{"compound": "(101)-oriented Al₂Cu₄Y surface", "space_group": "I4/mmm, tetragonal", "system": "7.9 Å thick", "method": "r2SCAN+SOC", "workfunction [eV]": 4.80}